DFT results

* gaseous titanium tetraiodide (TiI4), I atom (bonded to Ti; one of 4 alike), isolated molecule: r2SCAN+rVV10 d_I-Ti 2.54 Å